Calculations on (001)-oriented polar orthorhombic HfO2 (space group Pca2_1) between short-circuited oxygen-terminated IrO2(100) electrodes (8 cation planes thick, rutile IrO2 strained to fit the film, abrupt single-domain model, polarization counted from cubic fluorite, planes counted from the interface that the polarization points away from) with r²SCAN+rVV10 (remark: not checked against measurements; the electrode is strained by up to 5.1%; the film became distorted at an interface) yield a DOS at the Fermi level in cation layer 1 of 0.063 per eV per cation, a DOS at the Fermi level in cation layer 2 of 0.0039 per eV per cation, a DOS at the Fermi level in cation layer 3 of 0.00050 per eV per cation, a DOS at the Fermi level in cation layer 4 of 3.6e-05 per eV per cation, a DOS at the Fermi level in cation layer 5 of 1.8e-05 per eV per cation and a DOS at the Fermi level in cation layer 6 of 0.00017 per eV per cation. Calculations on a shorted metal-ferroelectric-metal structure of Pca2_1 Hf0.5Zr0.5O2(001) with Mo(110) as top and bottom electrodes (8 cation planes thick, ordered alloy, bcc Mo strained to fit the film, abrupt single-domain model, polarization counted from cubic fluorite, with W in place of all the outermost cations and 1 O added for each outermost cation at its top interface, polarized away from the top interface, planes counted from the interface that the polarization points away from) with r²SCAN+rVV10 (remark: not checked against measurements; the film became distorted at an interface) yield a DOS at the Fermi level in cation layer 1 of 0.75 per eV per cation, a DOS at the Fermi level in cation layer 2 of 0.016 per eV per cation, a DOS at the Fermi level in cation layer 3 of 0.0010 per eV per cation, a DOS at the Fermi level in cation layer 4 of 7.6e-05 per eV per cation, a DOS at the Fermi level in cation layer 5 of 4.3e-05 per eV per cation and a DOS at the Fermi level in cation layer 6 of 0.00055 per eV per cation. Calculations on a shorted capacitor of wurtzite Al0.75Sc0.25N (0001) between W(110) electrodes (8 cation planes thick, ordered alloy with zigzag chains of the rarer cation, bcc W strained to fit the film, abrupt single-domain model, planes counted from the interface that the polarization points away from) with r²SCAN+rVV10 (remark: not checked against measurements; the electrode is strained by up to 6.7%) yield a DOS at the Fermi level in cation layer 1 of 0.029 per eV per cation, a DOS at the Fermi level in cation layer 2 of 0.0020 per eV per cation, a DOS at the Fermi level in cation layer 3 of 0.00024 per eV per cation, a DOS at the Fermi level in cation layer 4 of 3.2e-05 per eV per cation, a DOS at the Fermi level in cation layer 5 of 9.1e-05 per eV per cation and a DOS at the Fermi level in cation layer 6 of 0.00071 per eV per cation. With r²SCAN+rVV10, we obtain for a short-circuited WSi2(001)/Hf0.5Zr0.5O2(001)/WSi2(001) capacitor with a ferroelectric Pca2_1 film and Si-terminated electrodes (8 cation planes thick, ordered alloy, tetragonal WSi2 strained to fit the film, abrupt single-domain model, polarization counted from cubic fluorite, polarized from bottom to top, with one O moved from the film's outermost layer into the electrode at the top interface, one per 53 Å², neutral cell, planes counted from the interface that the polarization points away from) (remark: not checked against measurements) a DOS at the Fermi level in cation layer 1 of 0.059 per eV per cation, a DOS at the Fermi level in cation layer 2 of 0.0032 per eV per cation, a DOS at the Fermi level in cation layer 3 of 0.00020 per eV per cation, a DOS at the Fermi level in cation layer 4 of 1.8e-05 per eV per cation, a DOS at the Fermi level in cation layer 5 of 7.2e-05 per eV per cation and a DOS at the Fermi level in cation layer 6 of 0.0011 per eV per cation. Calculations on a shorted metal-ferroelectric-metal structure of Pca2_1 Hf0.5Zr0.5O2(001) with Ir(110) as top and bottom electrodes (8 cation planes thick, ordered alloy, fcc Ir strained to fit the film, abrupt single-domain model, polarization counted from cubic fluorite, polarized from bottom to top, with one O moved from the film's outermost layer into the electrode at the top interface, one per 79 Å², neutral cell, planes counted from the interface that the polarization points away from) with r²SCAN+rVV10 (remark: not checked against measurements; an electrode reconstructed; the defect is spread over several sites) yield a DOS at the Fermi level in cation layer 1 of 0.044 per eV per cation, a DOS at the Fermi level in cation layer 2 of 0.0037 per eV per cation, a DOS at the Fermi level in cation layer 3 of 0.00018 per eV per cation, a DOS at the Fermi level in cation layer 4 of 1.3e-05 per eV per cation, a DOS at the Fermi level in cation layer 5 of 2.7e-05 per eV per cation and a DOS at the Fermi level in cation layer 6 of 0.00035 per eV per cation. Calculations on a shorted capacitor of tetragonal (P4mm) BaTiO3 (001) between SrO-ended SrRuO3(001) electrodes (17 cation planes thick, ending in TiO2, cubic perovskite SrRuO3 strained to fit the film, abrupt single-domain model, with Hf in place of all the outermost cations at its top interface, polarized toward the top interface, planes counted from the interface that the polarization points away from) with r²SCAN+rVV10 (remark: not checked against measurements) yield a DOS at the Fermi level in cation layer 1 of 0.042 per eV per cation, a DOS at the Fermi level in cation layer 2 of 0.0016 per eV per cation, a DOS at the Fermi level in cation layer 3 of 0.0015 per eV per cation, a DOS at the Fermi level in cation layer 4 of 3.6e-05 per eV per cation, a DOS at the Fermi level in cation layer 5 of 7.5e-05 per eV per cation and a DOS at the Fermi level in cation layer 6 of 1.4e-06 per eV per cation. Calculations on a P4mm PbZr0.5Ti0.5O3(001) slab between two SrO-terminated SrMoO3(001) electrodes held at the same potential (17 cation planes thick, ending in (Zr,Ti)O2, ordered alloy, cubic perovskite SrMoO3 strained to fit the film, abrupt single-domain model, planes counted from the interface that the polarization points away from) with r²SCAN+rVV10 (remark: not checked against measurements) yield a DOS at the Fermi level in cation layer 1 of 0.0069 per eV per cation, a DOS at the Fermi level in cation layer 2 of 0.00039 per eV per cation, a DOS at the Fermi level in cation layer 3 of 8.5e-05 per eV per cation, a DOS at the Fermi level in cation layer 4 of 1.3e-05 per eV per cation, a DOS at the Fermi level in cation layer 5 of 2.4e-06 per eV per cation and a DOS at the Fermi level in cation layer 6 of 7.7e-07 per eV per cation. Calculations on a shorted capacitor of wurtzite Al0.75Sc0.25N (0001) between Ti-ended TiB2(0001) electrodes (8 cation planes thick, ordered alloy with zigzag chains of the rarer cation, AlB2-type TiB2 strained to fit the film, abrupt single-domain model, planes counted from the interface that the polarization points away from) with r²SCAN+rVV10 (remark: not checked against measurements; the electrode is strained by up to 6.8%) yield a DOS at the Fermi level in cation layer 1 of 0.085 per eV per cation, a DOS at the Fermi level in cation layer 2 of 0.0058 per eV per cation, a DOS at the Fermi level in cation layer 3 of 0.0012 per eV per cation, a DOS at the Fermi level in cation layer 4 of 0.00015 per eV per cation, a DOS at the Fermi level in cation layer 5 of 0.00020 per eV per cation and a DOS at the Fermi level in cation layer 6 of 0.0011 per eV per cation. Calculations on a shorted capacitor of monoclinic (P21/c) Hf0.5Zr0.5O2 (001) between Ti-ended TiN(111) electrodes (8 cation planes thick, ordered alloy, clamped to the polar phase's lattice, twofold axis a along the polar phase's long axis, rock-salt TiN strained to fit the film, abrupt single-domain model, planes counted from an interface, mean of both sides) with r²SCAN+rVV10 (remark: not checked against measurements) yield a DOS at the Fermi level in cation layer 1 of 0.18 per eV per cation, a DOS at the Fermi level in cation layer 2 of 0.015 per eV per cation, a DOS at the Fermi level in cation layer 3 of 0.00125 per eV per cation and a DOS at the Fermi level in cation layer 4 of 7.55e-05 per eV per cation. Calculations on ferroelectric t-PbTiO3(001) (P4mm) between (001)-oriented platinum plates with no voltage across them (17 cation planes thick, ending in PbO, at -2% biaxial strain, fcc Pt strained to fit the film, abrupt single-domain model, planes counted from the interface that the polarization points away from) with r²SCAN+rVV10 (remark: not checked against measurements) yield a DOS at the Fermi level in cation layer 1 of 0.16 per eV per cation, a DOS at the Fermi level in cation layer 2 of 0.032 per eV per cation, a DOS at the Fermi level in cation layer 3 of 0.0049 per eV per cation, a DOS at the Fermi level in cation layer 4 of 0.00089 per eV per cation, a DOS at the Fermi level in cation layer 5 of 0.00013 per eV per cation and a DOS at the Fermi level in cation layer 6 of 2.4e-05 per eV per cation. Calculations on wurtzite Al0.67Sc0.33N(0001) sandwiched between short-circuited Ti-terminated TiB2(0001) electrodes (8 cation planes thick, ordered alloy with zigzag chains of the rarer cation, AlB2-type TiB2 strained to fit the film, abrupt single-domain model, planes counted from the interface that the polarization points away from) with r²SCAN+rVV10 (remark: not checked against measurements; the electrode is strained by up to 6.8%) yield a DOS at the Fermi level in cation layer 1 of 0.15 per eV per cation, a DOS at the Fermi level in cation layer 2 of 0.018 per eV per cation, a DOS at the Fermi level in cation layer 3 of 0.0021 per eV per cation, a DOS at the Fermi level in cation layer 4 of 0.00029 per eV per cation, a DOS at the Fermi level in cation layer 5 of 0.00057 per eV per cation and a DOS at the Fermi level in cation layer 6 of 0.0019 per eV per cation. With r²SCAN+rVV10, we obtain for a shorted capacitor of polar (Pca21) ZrO2 (111) between Ru(0001) electrodes (6 cation planes thick, hcp Ru strained to fit the film, abrupt single-domain model, polarization counted from cubic fluorite, polarized from bottom to top, with one O vacancy in the outermost layer at the top interface, one per 46 Å², neutral cell, planes counted from the interface that the polarization points away from) (remark: not checked against measurements) a DOS at the Fermi level in cation layer 1 of 0.092 per eV per cation, a DOS at the Fermi level in cation layer 2 of 0.0049 per eV per cation, a DOS at the Fermi level in cation layer 3 of 0.00028 per eV per cation, a DOS at the Fermi level in cation layer 4 of 0.00038 per eV per cation, a DOS at the Fermi level in cation layer 5 of 0.0075 per eV per cation and a DOS at the Fermi level in cation layer 6 of 0.15 per eV per cation. Calculations on a shorted metal-ferroelectric-metal structure of Pca2_1 HfO2(001) with Re(0001) as top and bottom electrodes (8 cation planes thick, hcp Re strained to fit the film, abrupt single-domain model, polarization counted from cubic fluorite, planes counted from the interface that the polarization points away from) with r²SCAN+rVV10 (remark: not checked against measurements; the electrode is strained by up to 5.3%) yield a DOS at the Fermi level in cation layer 1 of 0.080 per eV per cation, a DOS at the Fermi level in cation layer 2 of 0.0048 per eV per cation, a DOS at the Fermi level in cation layer 3 of 0.00026 per eV per cation, a DOS at the Fermi level in cation layer 4 of 1.9e-05 per eV per cation, a DOS at the Fermi level in cation layer 5 of 4.5e-05 per eV per cation and a DOS at the Fermi level in cation layer 6 of 0.00050 per eV per cation. With r²SCAN+rVV10, we obtain for the TiN(110)/wz-AlN(0001)/TiN(110) stack in short circuit (d = 8 cation planes, B1-phase TiN strained to be commensurate with the film, one domain, abrupt junctions, P pointing toward higher plane numbers) (remark: not checked against measurements; the electrode is strained by up to 6.0%) a DOS at the Fermi level in cation layer 1 of 0.0044 per eV per cation, a DOS at the Fermi level in cation layer 2 of 0.00045 per eV per cation, a DOS at the Fermi level in cation layer 3 of 5.6e-05 per eV per cation, a DOS at the Fermi level in cation layer 4 of 1e-05 per eV per cation, a DOS at the Fermi level in cation layer 5 of 5.9e-05 per eV per cation and a DOS at the Fermi level in cation layer 6 of 0.00044 per eV per cation. Calculations on a shorted metal-ferroelectric-metal structure of Pca2_1 Hf0.5Zr0.5O2(111) with Ru(0001) as top and bottom electrodes (6 cation planes thick, ordered alloy, hcp Ru strained to fit the film, abrupt single-domain model, polarization counted from cubic fluorite, with 1 O added for each outermost cation at its top interface, polarized toward the top interface, planes counted from the interface that the polarization points away from) with r²SCAN+rVV10 (remark: not checked against measurements) yield a DOS at the Fermi level in cation layer 1 of 0.070 per eV per cation, a DOS at the Fermi level in cation layer 2 of 0.0040 per eV per cation, a DOS at the Fermi level in cation layer 3 of 0.00016 per eV per cation, a DOS at the Fermi level in cation layer 4 of 5.7e-05 per eV per cation, a DOS at the Fermi level in cation layer 5 of 0.00075 per eV per cation and a DOS at the Fermi level in cation layer 6 of 0.014 per eV per cation. Calculations on a short-circuited capacitor of tetragonal P4mm PbTiO3(001) with Rh-terminated RhAl(001) electrodes (16 cation planes thick, ending in TiO2 below and PbO above, CsCl-type RhAl strained to fit the film, abrupt single-domain model, polarized toward the top interface, planes counted from the interface that the polarization points away from) with r²SCAN+rVV10 (remark: not checked against measurements; the electrode is strained by up to 7.8%) yield a DOS at the Fermi level in cation layer 1 of 0.039 per eV per cation, a DOS at the Fermi level in cation layer 2 of 0.0038 per eV per cation, a DOS at the Fermi level in cation layer 3 of 0.00094 per eV per cation, a DOS at the Fermi level in cation layer 4 of 0.00014 per eV per cation, a DOS at the Fermi level in cation layer 5 of 3e-05 per eV per cation and a DOS at the Fermi level in cation layer 6 of 9e-06 per eV per cation.